{"formula": "a-GaZnO (Ga:Zn = 2:1)", "case": "Ga atom (bonded to 4 O; 3.55 Å from the defect) at an O vacancy (charge 0; the missing O was bonded to 2 Ga and 1 Zn; nearest metals Ga at 1.5 Å, Ga at 1.6 Å, Zn at 3.3 Å, Ga at 3.3 Å and Ga at 3.5 Å)", "xc": "HSE06 on r²SCAN geometries", "remark": "such values missed their lab check; a learned potential made the glass", "quadrupole coupling C_Q of ⁷¹Ga [MHz]": -10.7}
{"formula": "a-InGaO (In:Ga = 2:1)", "case": "Ga atom (bonded to 4 O; 3.33 Å from the defect) at interstitial H (charge -1; as H on metal; nearest metals In at 1.9 Å, In at 1.9 Å, Ga at 2.3 Å, In at 3.2 Å and Ga at 3.3 Å)", "xc": "LAK on r²SCAN geometries", "remark": "such values missed their lab check; a learned potential made the glass; usually not the lowest form at this charge", "quadrupole coupling C_Q of ⁷¹Ga [MHz]": 24.8}
{"formula": "a-InGaO (In:Ga = 1:5)", "case": "Ga atom (bonded to 5 O; 3.71 Å from the defect) at interstitial H (charge -1; as a hydroxyl; nearest metals Ga at 2.3 Å, Ga at 2.8 Å, Ga at 2.8 Å, Ga at 2.8 Å and Ga at 3.2 Å)", "xc": "LAK on r²SCAN geometries", "remark": "such values missed their lab check; a learned potential made the glass; the structure isn't a minimum in HSE06; metals trap two of the electrons, and in HSE06 such forms are almost never as stable as charge +1; the sign means little, as η is near 1", "quadrupole coupling C_Q of ⁷¹Ga [MHz]": 10.6}
{"formula": "amorphous In-Ga oxide (In:Ga = 1:1)", "case": "Ga atom (bonded to 4 O at 1.81 to 1.87 Å), defect-free, quenched sample 7", "xc": "LAK on r²SCAN geometries", "remark": "such values missed their lab check; a learned potential made the glass", "quadrupole coupling C_Q of ⁷¹Ga [MHz]": 17.5}
{"formula": "Ga2O3 in the amorphous state", "case": "Ga atom (bonded to 4 O; 3.37 Å from the defect) at an O vacancy holding one H (charge -1; as H on metal; the missing O was bonded to 3 Ga; nearest metals Ga at 1.6 Å, Ga at 1.9 Å, Ga at 2.1 Å, Ga at 3.2 Å and Ga at 3.4 Å)", "xc": "HSE06 on r²SCAN geometries", "remark": "such values missed their lab check; a learned potential made the glass; metals trap two of the electrons; the sign means little, as η is near 1", "quadrupole coupling C_Q of ⁷¹Ga [MHz]": -12.1}
{"formula": "a-GaZnO (Ga:Zn = 5:1)", "case": "Ga atom (bonded to 4 O; 2.53 Å from the defect) at interstitial H (charge +1; as a hydroxyl; nearest metals Ga at 2.4 Å, Ga at 2.4 Å, Ga at 2.4 Å, Ga at 2.5 Å and Ga at 2.9 Å)", "xc": "DFT (r2SCAN)", "remark": "such values missed their lab check; a learned potential made the glass", "quadrupole coupling C_Q of ⁷¹Ga [MHz]": -8.3, "field-gradient asymmetry η": 0.59}
{"formula": "amorphous indium gallium zinc oxide with an atomic ratio of In:Ga:Zn = 2:3:1", "case": "Ga atom (bonded to 5 O; 3.56 Å from the defect) at an O vacancy (charge +2; the missing O was bonded to 1 In, 2 Ga and 1 Zn; nearest metals Zn at 2.2 Å, Ga at 2.3 Å, Ga at 2.3 Å, In at 2.5 Å and Ga at 3.3 Å)", "xc": "HSE06 on r²SCAN geometries", "remark": "such values missed their lab check; a learned potential made the glass; includes a lasting rearrangement of the glass", "quadrupole coupling C_Q of ⁷¹Ga [MHz]": -8.4}
{"formula": "amorphous Ga-Zn oxide (Ga:Zn = 1:5)", "case": "Ga atom (bonded to 5 O; to 4 O without the defect; 3.93 Å from the defect) at interstitial H (charge +1; as a hydroxyl; nearest metals Zn at 2.3 Å, Zn at 2.4 Å, Zn at 2.4 Å, Ga at 2.6 Å and Zn at 3.1 Å)", "xc": "LAK on r²SCAN geometries", "remark": "such values missed their lab check; a learned potential made the glass; includes a lasting rearrangement of the glass", "quadrupole coupling C_Q of ⁷¹Ga [MHz]": -21.4}
{"formula": "amorphous Ga-Zn oxide (Ga:Zn = 1:1)", "case": "Ga atom (bonded to 5 O; to 4 O without the defect; 3.82 Å from the defect) at interstitial H (charge -1; as H on metal; nearest metals Zn at 1.6 Å, Zn at 2.2 Å, Zn at 2.4 Å, Zn at 2.8 Å and Ga at 2.8 Å)", "xc": "DFT (r2SCAN)", "remark": "such values missed their lab check; a learned potential made the glass; usually not the lowest form at this charge; includes a lasting rearrangement of the glass; the sign means little, as η is near 1", "quadrupole coupling C_Q of ⁷¹Ga [MHz]": -14.0, "field-gradient asymmetry η": 0.95}
{"formula": "amorphous In-Ga-Zn oxide (In:Ga:Zn = 1:3:2)", "case": "Ga atom (neighbours O at 1.89, 1.95, 2.01 and 2.14 Å; H at 1.58 Å; nearest metal Ga at 2.81 Å; 1.58 Å from the defect) at an O vacancy with one H 3.6 Å away (charge -1; as H on metal; the missing O was bonded to 1 Ga and 3 Zn; the metals nearest to the vacant site are Zn at 1.2 Å, Ga at 1.6 Å, Zn at 2.4 Å, Ga at 3.0 Å and Ga at 3.5 Å)", "xc": "LAK on r²SCAN geometries", "remark": "such values missed their lab check; a learned potential made the glass; metals trap two of the electrons, and in HSE06 such forms are almost never as stable as charge +1", "quadrupole coupling C_Q of ⁷¹Ga [MHz]": -18.9, "field-gradient asymmetry η": 0.39}
{"formula": "amorphous indium gallium zinc oxide with an atomic ratio of In:Ga:Zn = 1:2:1", "case": "Ga atom (bonded to 5 O; 2.99 Å from the defect) at interstitial H (charge -1; as a hydroxyl; nearest metals In at 2.6 Å, In at 2.6 Å, Ga at 2.7 Å, Ga at 2.8 Å and Ga at 3.0 Å)", "xc": "DFT (r2SCAN)", "remark": "such values missed their lab check; a learned potential made the glass; metals trap two of the electrons, and in HSE06 such forms are almost never as stable as charge +1; includes a lasting rearrangement of the glass", "quadrupole coupling C_Q of ⁷¹Ga [MHz]": 4.8, "field-gradient asymmetry η": 0.45}
{"formula": "amorphous InGaZnO4 of low density (5.24 g/cm³)", "case": "Ga atom (bonded to 4 O; 3.80 Å from the defect) at an O vacancy with one H 2.3 Å away (charge +1; as H on metal; the missing O was bonded to 1 In, 1 Ga and 1 Zn; the metals nearest to the vacant site are In at 2.1 Å, Zn at 2.4 Å, Ga at 3.3 Å, In at 3.5 Å and Zn at 3.7 Å)", "xc": "LAK on r²SCAN geometries", "remark": "such values missed their lab check; a learned potential made the glass; includes a lasting rearrangement of the glass; the sign means little, as η is near 1", "quadrupole coupling C_Q of ⁷¹Ga [MHz]": -13.0}
{"formula": "a-GaZnO (Ga:Zn = 1:2)", "case": "Ga atom (bonded to 4 O at 1.83 to 1.88 Å) (the lower in coupling of 2 such), defect-free, quenched sample 6", "xc": "LAK on r²SCAN geometries", "remark": "such values missed their lab check; a learned potential made the glass", "quadrupole coupling C_Q of ⁷¹Ga [MHz]": -12.6}
{"formula": "amorphous indium gallium zinc oxide with an atomic ratio of In:Ga:Zn = 1:3:6", "case": "Ga atom (bonded to 4 O; 3.55 Å from the defect) at an O vacancy (charge 0; the missing O was bonded to 2 Ga and 1 Zn; nearest metals Ga at 1.5 Å, Ga at 1.6 Å, Zn at 2.4 Å, Ga at 3.3 Å and Zn at 3.5 Å)", "xc": "DFT (r2SCAN)", "remark": "such values missed their lab check; a learned potential made the glass", "quadrupole coupling C_Q of ⁷¹Ga [MHz]": 17.7, "field-gradient asymmetry η": 0.60}
{"formula": "amorphous indium gallium zinc oxide with an atomic ratio of In:Ga:Zn = 1:4:1", "case": "Ga atom (bonded to 4 O and 1 H; to 4 O without the defect; 1.75 Å from the defect) at interstitial H (charge -1; as H on metal; nearest metals Ga at 1.7 Å, Ga at 1.8 Å, Ga at 2.7 Å, Ga at 2.9 Å and Zn at 3.2 Å)", "xc": "DFT (r2SCAN)", "remark": "such values missed their lab check; a learned potential made the glass; usually not the lowest form at this charge", "quadrupole coupling C_Q of ⁷¹Ga [MHz]": 9.6, "field-gradient asymmetry η": 0.73}
{"formula": "amorphous In-Ga oxide (In:Ga = 1:2)", "case": "Ga atom (bonded to 4 O at 1.83 to 1.87 Å), defect-free, quenched sample 8", "xc": "LAK on r²SCAN geometries", "remark": "such values missed their lab check; a learned potential made the glass", "quadrupole coupling C_Q of ⁷¹Ga [MHz]": -12.0}
{"formula": "amorphous In-Ga oxide (In:Ga = 3:1)", "case": "Ga atom (neighbours O at 1.81, 1.87 and 1.87 Å; H at 1.56 Å; nearest metal Ga at 3.04 Å; 1.56 Å from the defect) at an O vacancy holding one H (charge -1; as H on metal; the missing O was bonded to 2 In and 2 Ga; nearest metals Ga at 1.8 Å, In at 2.3 Å, In at 2.6 Å, Ga at 3.4 Å and Ga at 3.5 Å)", "xc": "DFT (r2SCAN)", "remark": "such values missed their lab check; a learned potential made the glass; the structure isn't a minimum in HSE06; it may ionize in a larger cell; metals trap two of the electrons, and in HSE06 such forms are almost never as stable as charge +1; includes a lasting rearrangement of the glass", "quadrupole coupling C_Q of ⁷¹Ga [MHz]": 20.1, "field-gradient asymmetry η": 0.70}